PBEsol+DMFT run on chalcopyrite ZnSiP2, Rh dopant on a Si site (Rh(Si)), dopant: Rh, 12.5% finished: largest lasting magnetic moment of any d shell in the paramagnetic regime = 0.119 μ_B, maximum short-time (τ = 0) d-shell moment = 1.161 μ_B
PBEsol+DMFT run on WMo2Al (P42/mmc, no. 131), Re dopant on a W site (Re(W)), 1 in every 8 substituted finished: largest lasting magnetic moment of any d shell in the paramagnetic regime = 0.104 μ_B, maximum short-time (τ = 0) d-shell moment = 1.751 μ_B
PBEsol+DMFT run on HfVO4 (001) surface (P21/c, no. 14), d_slab = 14.6 Å finished: largest lasting magnetic moment of any d shell in the paramagnetic regime = 1.954 μ_B, maximum short-time (τ = 0) d-shell moment = 2.187 μ_B
PBEsol+DMFT run on NbO (Pm-3m), Ba substituting for Nb, 1 in 12 finished: largest lasting magnetic moment of any d shell in the paramagnetic regime = 0.128 μ_B, maximum short-time (τ = 0) d-shell moment = 1.595 μ_B
PBEsol+DMFT run on Fe5Pt4 (I4/mmm, no. 139) finished: largest lasting magnetic moment of any d shell in the paramagnetic regime = 2.324 μ_B, maximum short-time (τ = 0) d-shell moment = 2.668 μ_B
PBEsol+DMFT run on ScFe5Ga7 (Cm) finished: largest lasting magnetic moment of any d shell in the paramagnetic regime = 1.746 μ_B, maximum short-time (τ = 0) d-shell moment = 2.296 μ_B
PBEsol+DMFT run on MnCo2Al4 (R-3m, no. 166), neutral native Al interstitial (Al(i)), cell size N_atoms = 42 finished: largest lasting magnetic moment of any d shell in the paramagnetic regime = 2.520 μ_B, maximum short-time (τ = 0) d-shell moment = 2.881 μ_B
PBEsol+DMFT run on TiFeCoGa (F-43m), (110) surface, 4.1 Å film finished: largest lasting magnetic moment of any d shell in the paramagnetic regime = 1.030 μ_B, maximum short-time (τ = 0) d-shell moment = 1.992 μ_B, quasiparticle mass enhancement factor m*/m_b = 2.021
PBEsol+DMFT run on Au2FeCoF12 (P-1, no. 2) finished: largest lasting magnetic moment of any d shell in the paramagnetic regime = 4.757 μ_B, maximum short-time (τ = 0) d-shell moment = 4.782 μ_B
PBEsol+DMFT run on HfTiCu, (110) film, about 11 Å thick, with Au for the outermost Cu finished: largest lasting magnetic moment of any d shell in the paramagnetic regime = 0.552 μ_B, maximum short-time (τ = 0) d-shell moment = 1.745 μ_B, quasiparticle mass enhancement factor m*/m_b = 1.190
PBEsol+DMFT run on VPt3 (Pm-3m) finished: largest lasting magnetic moment of any d shell in the paramagnetic regime = 1.297 μ_B, maximum short-time (τ = 0) d-shell moment = 2.191 μ_B, quasiparticle mass enhancement factor m*/m_b = 2.038
PBEsol+DMFT run on Mn4GaGe3 (R3, no. 146), neutral antisite Ge on the Ga sublattice (Ge(Ga)), cell size N_atoms = 32 finished: largest lasting magnetic moment of any d shell in the paramagnetic regime = 1.479 μ_B, maximum short-time (τ = 0) d-shell moment = 2.389 μ_B